PET-OMat-S (machine-learned potential) predicts that NiAgIn2 (C2/m) has a volume of 20.4 Å³ per atom.
GLLB-SC gives YAl3O6 (R3) a mean electron effective mass of 0.46 electron masses.
DFT (PBE) predicts that cobalt nickel telluride (CoNiTe2) (No. 164) (under uniaxial strain of +2% in the [0001] direction) has a volume of 18.2 Å³ per atom.
SevenNet-l3i5 (machine-learned potential) predicts that the Re-Ir-Pd compound Re6IrPd (No. 187) has a shear modulus (Hill average) of 99.42 GPa, a Young's modulus (Hill average) of 272.3 GPa, an elastic constant C11 of 491.2 GPa, an elastic constant C12 of 279.0 GPa, an elastic constant C13 of 253.2 GPa and an elastic constant C33 of 584.1 GPa.